tetragonal In2 Ta1 Ti3 (P4/mmm), at 10 GPa by r²SCAN -> lowest optical phonon at the zone centre (negative if imaginary) 107.2 cm⁻¹
Ca2CoO3 (Immm) by CHGNet 0.3.0 (machine-learned potential) -> lowest optical phonon at the zone centre (negative if imaginary) 98.85 cm⁻¹
1T-titanium disulfide, -1% uniaxial strain along [11-20] by rVV10 -> lowest optical phonon at the zone centre (negative if imaginary) 112.9 cm⁻¹
AgZnAlS3 (Cm) by PET-OMAD-S (machine-learned potential) -> lowest optical phonon at the zone centre (negative if imaginary) 50.88 cm⁻¹
tetragonal Ba2 Hf1 S4 (I4/mmm), -2.25% biaxial strain in the (001) plane, other dimensions held by r²SCAN -> lowest optical phonon at the zone centre (negative if imaginary) 63.27 cm⁻¹
tetragonal B1 Cu2 Ga1 S4 (I4̄) by r2SCAN+D4 -> lowest optical phonon at the zone centre (negative if imaginary) 89.52 cm⁻¹, mean electronic relative permittivity 7.515, long-wavelength refractive index (mean over directions) 2.741, birefringence (extraordinary less ordinary index) -0.013
tetragonal Al4 Bi1 P1 Sb2 (P4̄m2) by HSE -> lowest optical phonon at the zone centre (negative if imaginary) 48.29 cm⁻¹
LuYInGa (P4mm) by MACE-MPA-0 (machine-learned potential) (remark: doubtful: it relaxed to a cell whose proportions differ from the given one's by over 8%) -> lowest optical phonon at the zone centre (negative if imaginary) 71.11 cm⁻¹
Pb3HgS3Te (Pmm2) by SevenNet-0 (machine-learned potential) -> lowest optical phonon at the zone centre (negative if imaginary) -29.63 cm⁻¹
orthorhombic Be1 Cd1 Se1 Te1 (Pmm2), +0.5% biaxial strain in the (100) plane by r²SCAN -> lowest optical phonon at the zone centre (negative if imaginary) 67.37 cm⁻¹
tetragonal Au1 Ba2 Cu1 O4 (P4/mmm), -3% biaxial strain in the (100) plane, other dimensions held by GGA-PBEsol -> lowest optical phonon at the zone centre (negative if imaginary) 68.02 cm⁻¹
rhombohedral carbon disulfide (CS₂) (R3̄c), at 4 GPa by r2SCAN+D3(BJ) -> lowest optical phonon at the zone centre (negative if imaginary) 28.94 cm⁻¹
rhombohedral Fe2 Mn1 Pt1 (R3̄m) by MACE-MPA-0 (machine-learned potential) (remark: not the ground state) -> lowest optical phonon at the zone centre (negative if imaginary) 60.46 cm⁻¹
monoclinic Mg2 S1 Se4 Te1 Zn4 (Cm) by GGA-PBEsol -> lowest optical phonon at the zone centre (negative if imaginary) 38.03 cm⁻¹
K2AuCuS2 (C2/m) by r²SCAN -> lowest optical phonon at the zone centre (negative if imaginary) 40.02 cm⁻¹, mean electronic relative permittivity 4.536, long-wavelength refractive index (mean over directions) 2.130
rhombohedral Se3 Te1 Zn4 (R3m) by BEEF-vdW -> lowest optical phonon at the zone centre (negative if imaginary) 36.61 cm⁻¹
orthorhombic chlorine (Cl) (Cmce), at 4 GPa by rVV10 -> lowest optical phonon at the zone centre (negative if imaginary) 68.10 cm⁻¹
α-magnesium chloride, +1.8% shear strain between [1-100] and [11-20] by HSE06+D3 -> lowest optical phonon at the zone centre (negative if imaginary) 154.6 cm⁻¹
orthorhombic Hf2 Ir1 O8 V1 (Cmm2) by PET-MAD-S 1.6 (machine-learned potential) -> lowest optical phonon at the zone centre (negative if imaginary) 74.17 cm⁻¹
tetragonal Cu8 Ru1 (I4/mmm), on the lattice of RuNi8 by GGA-PBEsol -> lowest optical phonon at the zone centre (negative if imaginary) 163.2 cm⁻¹
orthorhombic Al2 Co2 Pb1 Si1 (Imma), on the lattice of Co2Al2SiGe by r²SCAN -> lowest optical phonon at the zone centre (negative if imaginary) 81.74 cm⁻¹
Ca2Co2BSi (Immm), -1% biaxial strain in the (100) plane by r²SCAN -> lowest optical phonon at the zone centre (negative if imaginary) 98.16 cm⁻¹
MoPt2-type VPt₂ (Immm) by HSEsol -> lowest optical phonon at the zone centre (negative if imaginary) 114.4 cm⁻¹
tetragonal As1 Lu1 O8 V1 Y1 (I4̄m2) by GGA-PBEsol -> lowest optical phonon at the zone centre (negative if imaginary) 84.23 cm⁻¹, mean electronic relative permittivity 4.018, long-wavelength refractive index (mean over directions) 2.005, birefringence (extraordinary less ordinary index) 0.184
cubic Br1 Cs3 O4 S1 (P4̄3m) by vdW-DF2 -> lowest optical phonon at the zone centre (negative if imaginary) -25.04 cm⁻¹
In5N4P (R3m), -1.5% uniaxial strain along [0001] by r²SCAN -> lowest optical phonon at the zone centre (negative if imaginary) 38.25 cm⁻¹
monoclinic C1 Sc1 Y1 (P2/m), +2.4% uniaxial strain along [010] by GGA-PBEsol -> lowest optical phonon at the zone centre (negative if imaginary) 127.9 cm⁻¹
trigonal Ba1 N2 Pb2 (P3̄m1), on the lattice of BaCd2N2 by PET-OMAD-S (machine-learned potential) -> lowest optical phonon at the zone centre (negative if imaginary) 93.06 cm⁻¹
monoclinic yttrium pentaphosphide (YP₅) (P2₁/m), -1.6% uniaxial strain along [010] by HSE -> lowest optical phonon at the zone centre (negative if imaginary) 108.1 cm⁻¹
Ca2WO5 (C2) by r²SCAN -> lowest optical phonon at the zone centre (negative if imaginary) 157.8 cm⁻¹, mean electronic relative permittivity 3.423, long-wavelength refractive index (mean over directions) 1.850
hcp Ir (P63/mmc), +1.2% biaxial strain in the (11-20) plane by HSE -> lowest optical phonon at the zone centre (negative if imaginary) 116.7 cm⁻¹
tetragonal Fe4 Pd5 (I4/mmm) by EAM (force field) -> lowest optical phonon at the zone centre (negative if imaginary) 90.60 cm⁻¹